DFT results

## Al1 Sb1 Te3 (P-1, no. 2)
DFT-r2SCAN results
unit-cell edge length a: 4.080 Å
b-axis length: 8.227 Å
cell parameter along the c axis: 11.02 Å

## powellite (CaMoO4), Ta_Mo, sublattice concentration 1/8
DFT-r2SCAN results
unit-cell edge length a: 5.235 Å
cell parameter along the c axis: 11.35 Å
mean dopant–neighbour distance over the 4 closest atoms: 1.865 Å
ΔV/V (per-atom volumes): 0.002 %

## Al1 Ge1 La1 (P63/mmc, no. 194), In_Al, sublattice concentration 1/12
DFT-r2SCAN results
unit-cell edge length a: 4.295 Å
cell parameter along the c axis: 18.01 Å
mean dopant–neighbour distance over the 3 closest atoms: 2.633 Å
ΔV/V (per-atom volumes): 1.101 %

## Ni3Au3Te8 (R-3m)
DFT-r2SCAN results
unit-cell edge length a: 7.827 Å
cell parameter along the c axis: 19.85 Å

## Hf3 Se4 Te4 Ti1 (P3m1, no. 156), Ta_Hf (next to 3 Se and 3 Te), sublattice concentration 1/9
r2SCAN+D3(BJ) results
unit-cell edge length a: 3.777 Å
cell parameter along the c axis: 25.90 Å
mean dopant–neighbour distance over the 6 closest atoms: 2.715 Å
ΔV/V (per-atom volumes): -1.420 %

## Co1 Fe1 Sb2 Ti2 (P-4m2, no. 115)
DFT-PBEsol results
unit-cell edge length a: 4.135 Å
cell parameter along the c axis: 5.835 Å

## Te8 V1 Zr3 (R-3m, no. 166)
rVV10 results
unit-cell edge length a: 7.874 Å
cell parameter along the c axis: 20.88 Å

## Br1 I2 Ti1 (Amm2, no. 38), Sn_Ti, sublattice concentration 1/8
r2SCAN+D3(BJ) results
unit-cell edge length a: 6.526 Å
b-axis length: 11.99 Å
cell parameter along the c axis: 7.110 Å
mean dopant–neighbour distance over the 7 closest atoms: 3.093 Å
ΔV/V (per-atom volumes): 3.559 %

## Cu1 Ga1 La1 Mg1 (F-43m, no. 216), Cd_Mg, sublattice concentration 1/8
DFT-r2SCAN results
unit-cell edge length a: 6.993 Å
mean dopant–neighbour distance over the 8 closest atoms: 3.053 Å
ΔV/V (per-atom volumes): -0.153 %

## Ca2RhF8 (C2/m)
DFT-HSE06 results
unit-cell edge length a: 9.616 Å
b-axis length: 7.303 Å
cell parameter along the c axis: 4.537 Å
density: 3.706 g/cc
average nearest-neighbor distance: 2.017 Å
β angle of the conventional unit cell: 109.5 deg

## Mg1 Pb7 Se8 (C2/m, no. 12)
DFT-r2SCAN results
unit-cell edge length a: 28.23 Å
b-axis length: 4.305 Å
cell parameter along the c axis: 7.508 Å
density: 7.692 g/cc
average nearest-neighbor distance: 2.960 Å
β angle of the conventional unit cell: 94.74 deg

## YIr3 (C2/m)
DFT-PBEsol results
unit-cell edge length a: 9.092 Å
b-axis length: 5.249 Å
cell parameter along the c axis: 9.191 Å

## Se6 Sn1 V1 Zr1 (Cm, no. 8)
r2SCAN+D3(BJ) results
unit-cell edge length a: 13.76 Å
b-axis length: 3.681 Å
cell parameter along the c axis: 8.835 Å
density: 5.636 g/cc
average nearest-neighbor distance: 2.594 Å
β angle of the conventional unit cell: 104.7 deg

## Au3 Cu1 Ga4 Sr2 (C222, no. 21), Hg_Ga (site 1 of 3), sublattice concentration 1/12
DFT-r2SCAN results
unit-cell edge length a: 6.261 Å
b-axis length: 6.342 Å
cell parameter along the c axis: 10.58 Å
mean dopant–neighbour distance over the 4 closest atoms: 2.808 Å
ΔV/V (per-atom volumes): 1.084 %

## Zr12PdIn3 (P4/mmm), Ti substituting for Zr (site 3 of 5), 4.17% Ti
DFT-r2SCAN results
remark: doubtful: the cells may differ in a second way, such as a distortion that only some of them made, so their differences needn't come from the stated change
unit-cell edge length a: 4.430 Å
cell parameter along the c axis: 17.65 Å
mean dopant–neighbour distance over the 12 closest atoms: 3.106 Å
ΔV/V (per-atom volumes): -0.821 %

## Al4 As1 In1 Sb4 (R3m, no. 160), Pb_In, sublattice concentration 1/4
DFT-r2SCAN results
unit-cell edge length a: 4.359 Å
cell parameter along the c axis: 53.69 Å
mean dopant–neighbour distance over the 4 closest atoms: 2.905 Å
ΔV/V (per-atom volumes): 0.918 %

## Br3 K1 Tl2 (C2/m, no. 12), Cl_Br (site 2 of 2), sublattice concentration 1/15
DFT-HSE06 results
unit-cell edge length a: 8.208 Å
b-axis length: 14.26 Å
cell parameter along the c axis: 4.743 Å
mean dopant–neighbour distance over the 6 closest atoms: 3.284 Å
ΔV/V (per-atom volumes): -0.794 %

## Ag1 In2 Mg9 (P4/mmm, no. 123)
DFT-r2SCAN results
unit-cell edge length a: 4.400 Å
cell parameter along the c axis: 13.26 Å

## O4 Sn1 Sr2 (P42/ncm, no. 138), Br_O (site 3 of 3), sublattice concentration 1/16
DFT-r2SCAN results
unit-cell edge length a: 5.874 Å
cell parameter along the c axis: 12.95 Å
mean distance between the dopant and the closest atom: 2.738 Å
ΔV/V (per-atom volumes): 7.222 %

## Al1 Mo1 N2 (P3m1, no. 156), C_N (next to 3 Al and 1 Mo), 12.5% C doping
DFT-r2SCAN results
unit-cell edge length a: 3.059 Å
cell parameter along the c axis: 5.621 Å
mean dopant–neighbour distance over the 4 closest atoms: 1.938 Å
ΔV/V (per-atom volumes): 2.396 %

## Cu1 Ga1 Se3 Zr1 (Cmcm, no. 63)
DFT-r2SCAN results
unit-cell edge length a: 3.831 Å
b-axis length: 13.72 Å
cell parameter along the c axis: 10.09 Å
density: 5.778 g/cc
average nearest-neighbor distance: 2.574 Å
minimum atomic pair distance r_min: 2.398 Å

## As3 Ga4 Sb1 (I-42m, no. 121)
DFT-r2SCAN results
unit-cell edge length a: 5.787 Å
cell parameter along the c axis: 11.56 Å

## Nb2VSi2 (P4/mbm)
DFT-r2SCAN results
unit-cell edge length a: 6.506 Å
cell parameter along the c axis: 3.538 Å
density: 6.495 g/cc
average nearest-neighbor distance: 2.484 Å
minimum atomic pair distance r_min: 2.397 Å

## Hg1 S2 Tl4 (P-1, no. 2)
DFT-r2SCAN results
unit-cell edge length a: 4.055 Å
b-axis length: 7.154 Å
cell parameter along the c axis: 8.904 Å
density: 7.653 g/cc
average nearest-neighbor distance: 2.970 Å
minimum atomic pair distance r_min: 2.898 Å